DFT results

We ran r²SCAN+rVV10 on Br2La2Sb (P-3m1) and found that its density is 5.36 g/cm³, its energy above competing phases is 11 meV/atom, its cohesive energy is 4.71 eV/atom and its states at Fermi level is 0.38 per eV per atom.
We ran hybrid DFT (HSE06) on 1T-PtS2 and found that its calculated band gap is 1.23 eV. Measurements on it find a band gap of 0.95 eV (layer-type structure).
We ran DFT (r2SCAN) on CaMgPt2 (P4/mmm) and found that its formation energy is -0.81 eV per atom.
When Na2GeSeCl2 (Pmn21) is calculated with r²SCAN+rVV10, the formation energy is -1.48 eV per atom.
When RbCa2RhH8 (P-3m1) is calculated with DFT (r2SCAN), the formation energy is -0.52 eV per atom.
We ran DFT (r2SCAN) on MoO7Se2 (P1) and found that its formation energy is -1.21 eV per atom.
When CsHS2O7 (P-1) is calculated with at 0 K, the Pockels tensor, the largest clamped Pockels coefficient r is 0.00 pm/V, the largest clamped n³r over the permittivity along the field is 0.00 pm/V and the clamped n³r in the best direction is 0.0 pm/V.
When RbLiPb2Te3 (R3m) is calculated with an optimally tuned hybrid (PBE-based, with a spin-orbit correction), the calculated excess of the least direct gap over the band gap, by the optimally tuned hybrid is 0.03 eV.
When CrMgO4 (Cmcm) is calculated with hybrid DFT (HSE06), the calculated least direct gap is 3.87 eV.
We ran r²SCAN, of the electrons alone, at long wavelengths on AgSeTl (Pnma) and found that its birefringence is 0.268 and its refractive index is 3.685.
We ran r²SCAN+rVV10 on I3SbSr3 (Pm-3m) and found that its calculated band gap is 1.56 eV.
When Ge2LaRh2 (I4/mmm) is calculated with DFT (PBEsol), the volume is 18.2 Å³ per atom.